formula	functional	theoretical E_gap [eV]	experiment
claudetite II (arsenic(III) oxide)	r²SCAN+rVV10	3.63	band gap 4.0 eV (monoclinic)